Calculated properties

At the GGA-PBEsol level, tetragonal uranium gold carbide (UAuC2) (P4/nmm) shows a magnetic moment of 0.31 μB/atom.
At the GGA-PBEsol level, monoclinic Fe-Co-Pt compound Fe3CoPt4 (C2/m) shows a magnetic moment of 1.49 μB/atom.
According to HSE, rhombohedral yttrium cobalt manganese oxide (Y2CoMnO6) (R-3) has a magnetic moment of 0.40 μB/atom.
According to OFR2, Co7Sn (Fm-3m) has a magnetic moment of 1.30 μB/atom.